Simulation summary

| Crystal | Case | Theory | Remark | Result |
|---|---|---|---|---|
| dissociation of adsorbed Ir(CH2CCH2) into Ir* and CH2CCH2* on Ir(211) | - | rev-vdW-DF2 | this method puts whole depositions too far uphill | ΔE_rxn (species adsorbed separately) 0.11 eV |
| Ru(0001) slab, initially bare, with S surface coverage of 5.3 atoms per square nanometre | 0.76 nm² cell | r2SCAN+rVV10 | - | broken back-bond count per simulation cell 0.0 |
| amorphous multicomponent oxide with In, Ga and Zn cations in a mole ratio of 5:1:3 | In atom (bonded to 6 O; to 5 O without the defect; 2.98 Å from the defect) at interstitial H (charge +1; as a hydroxyl; nearest metals In at 2.5 Å, In at 2.5 Å, In at 3.0 Å, In at 3.0 Å and In at 3.0 Å) | LAK on r2SCAN geometries | such values missed their lab check, which had only other elements; a learned potential made the glass; the sign means little, as η is near 1 | C_Q (e²qQ/h) of ¹¹⁵In 148 MHz |
| chlorine substituted for nickel at the coincidence-site-lattice (CSL) interface of NiAl(110) and Ru(0001) | substituting for Ni 0.6 Å from the interface plane, one solute atom per 0.93 nm², matched at 8:15 surface cells, rotated by 30°, Ru strained by -0.2% and -2.2% | r2SCAN | not checked against measurements; an idealized interface, with no sites tried inside the Ru | segregation energy relative to a substitutional site in bulk NiAl (negative = favorable segregation) -1.08 eV |
| 4H-SiC | carbon–hydrogen complex (C_Si–H_i), in its lowest form at each charge | HSE06 | its two charges lie on unlike sites or axes; not checked against measurements | thermodynamic transition level ε(0/-1) relative to the valence band maximum at a hydrostatic volumetric strain of -1.5% 2.621 eV; thermodynamic transition level ε(0/-1) relative to the valence band maximum at a hydrostatic volumetric strain of +1.5% 2.547 eV; defect level E(0/-1) − Ev, (001) biaxial strain of -2% 2.627 eV; defect level E(0/-1) − Ev, (001) biaxial strain of +2% 2.368 eV; CTL (0/-1) from the valence band edge at -1% strain, [100] uniaxial loading, most favourable orientation 2.543 eV; CTL (0/-1) from the valence band edge at +1% strain, [100] uniaxial loading, most favourable orientation 2.523 eV |
| cleavage of hydrogen from surface-bound CH3CH2C, with CH3CHC and H both staying adsorbed, on TaSi2(10-12) terminated by silicon | - | optB88-vdW//rev-vdW-DF2 | not checked against measurements | ΔE_rxn (species adsorbed separately) 0.13 eV |
| the reaction CH3C(CH)NCH* → CH2C(CH)NCH* + H* on Si-terminated CoSi2(111) | - | rev-vdW-DF2 | this method missed its lab check | Ea from the adsorbed reactant 1.00 eV |
| N on O's site in amorphous In-Ga-Zn oxide (In:Ga:Zn = 1:3:2) | at an O site originally bonded to Ga at 1.85 Å, Ga at 1.87 Å, Ga at 1.89 Å, Fermi level at the conduction band minimum, against ½N2 and ½O2 | r2SCAN | a learned potential made the glass; not checked against measurements, and a related check on crystals missed; a single hole may be bound too weakly; one site in one model | formation energy in charge state 0 4.34 eV |
| process e⁻ + In(OH)3 → In(OH)2⁻ + OH (DEA, gas phase) | - | PBE0-D3(BJ)//ωB97X-D3(BJ) | not checked against measurements | Eth (thermochemical, 0 K) 1.07 eV |
| amorphous multicomponent oxide with In, Ga and Zn cations in a mole ratio of 3:1:1 | O atom (bonded to 3 In and 1 Zn at 2.00 to 2.53 Å), defect-free, quenched sample 4 | LAK on r2SCAN geometries | such values missed their lab check; a learned potential made the glass | C_Q(¹⁷O) -2.08 MHz |
| amorphous Ga-Zn mixed oxide with a molar Ga-to-Zn ratio of 5:1 | O atom (neighbours Ga at 1.90 Å (which has 4 O), Ga at 1.92 Å (4 O), Zn at 2.01 Å (4 O); 2.64 Å from the defect) at an O vacancy (charge +1; the missing O was bonded to 3 Ga; nearest metals Ga at 1.7 Å, Ga at 1.7 Å, Ga at 1.9 Å, Ga at 3.2 Å and Zn at 3.3 Å) | r2SCAN | a learned potential made the glass; this form is never the stable one in HSE06 | integrated s spin density within the atom's PAW sphere 0.020 electrons; p-orbital spin population in the atom's PAW sphere 0.080 electrons |
| a-InGaZnO4 cooled at a rate of 270 × 10¹² K/s | O atom (bonded to 2 In and 2 Ga at 1.83 to 2.26 Å), defect-free, quenched sample 1 | HSE06 on r2SCAN geometries | such values missed their lab check; a learned potential made the glass; the sign means little, as η is near 1 | C_Q(¹⁷O) 2.49 MHz |
| the reaction AlCpCl2* → AlCpCl* + Cl* on Al/Rh-terminated RhAl(110) | - | RPBE//rev-vdW-DF2 | - | Ea from the adsorbed reactant 0.30 eV; transition-state energy referenced to the vapour-phase reactant -0.59 eV |
| amorphous In-Ga oxide (In:Ga = 1:5) | O atom (bonded to 2 In and 1 Ga; to 2 In and 2 Ga without the defect; 2.71 Å from the defect) at an O vacancy (charge +2; the missing O was bonded to 1 In and 2 Ga; nearest metals Ga at 2.0 Å, In at 2.4 Å, Ga at 2.5 Å, Ga at 3.4 Å and Ga at 3.7 Å) | LAK on r2SCAN geometries | such values missed their lab check; a learned potential made the glass; the structure isn't a minimum in HSE06; includes a lasting rearrangement of the glass | C_Q(¹⁷O) 2.80 MHz |
| aqueous [Zn(C2HO4)(H2O)4]⁺ | octahedral, singlet, ligand bound by 2 carboxyl O, protonated at carboxyl O; ligand, in any protonation state: oxalate | B3LYP-D4/C-PCM with no outer waters | - | O-H bond distance (most positive H) 0.983 Å; zero-point energy (ZPE) 355.6 kJ mol⁻¹; ligancy of Zn 6 |
| amorphous SiO2 surface carrying 4.1 × 10¹⁴ OH/cm² | band of the symmetric Si-O stretch of O bonded to C and Si (mixed with the skeletal bend at Si bonded to C and three O; one mode per cell) at the reacting site after the step O-H* + SiPh(OMe)3 → O-SiPh(OMe)2* + MeOH, 1.5 nm² cell | rev-vdW-DF2 | not checked against measurements; one small patch, and a learned potential made the glass; the product may have lower forms | IR intensity per cell from the dynamic dipole normal to the surface 3.2 km/mol |